Calculated properties

1. Zr4TlC3 (P63/mmc), (0001) surface: r2SCAN surface energy σ 1.69 J/m²
2. cupric arsenate (P-1, #2), (001) facet: r2SCAN surface energy σ 0.56 J/m²
3. InMo3Se3 (P63/m, #176), (11-20) facet: r2SCAN surface energy σ 0.15 J/m²
4. cubic strontium tin oxide, (210) facet: r2SCAN surface energy σ 1.52 J/m²
5. Dy4Cu3Ga (Im-3m), (321) surface: r2SCAN surface energy σ 1.25 J/m²
6. GdMoB4 (Pbam, #55), (010) facet: r2SCAN surface energy σ 2.64 J/m²
7. Ni3IrSi4 (P21/m, #11), (001) facet, non-spin-polarized: RPBE surface energy σ 1.50 J/m²
8. BaCuScTe3 (Cmcm, #63), (010) facet: r2SCAN surface energy σ 0.50 J/m²